Computed values

Task: estimate the r2SCAN+rVV10 result for the reaction Mg-O + H2O → Mg-OH + H-O of one molecule with one Mg-O bond in amorphous CaMgSi2O6 (at one 2.02 Å bond picked for a low transition state and for a low product, with the attacked Mg bonded to 5 O, and the leaving O to 1 Si, 1 Mg and 1 Ca at angles of 88° and 118° to the bond, at the transition state) (remark: a learned potential made the glass; other bonds change too; the attacked bond doesn't fully break).
Answer: Bader charge on Mg at the site of attack 1.70 e, Bader charge of the leaving oxygen -1.55 e, Bader effective charge of the O atom originating from the molecule -1.42 e and Bader effective charge of the H atom that undergoes transfer 0.64 e

Q: What does r2SCAN+rVV10 give for the reaction Mg-O + H2O → Mg-OH + H-O of one molecule with one Mg-O bond in MgAl2O4 with an amorphous structure (at one 2.08 Å bond picked as typical, with the attacked Mg bonded to 5 O, and the leaving O to 1 Al and 3 Mg at angles of 89°, 109° and 128° to the bond, in the product) (remark: a learned potential made the glass; other bonds change too)?
A: The Bader charge on Mg at the site of attack is 1.68 e, the Bader charge of the leaving oxygen is -1.49 e, the Bader effective charge of the O atom originating from the molecule is -1.45 e and the Bader effective charge of the H atom that undergoes transfer is 0.63 e.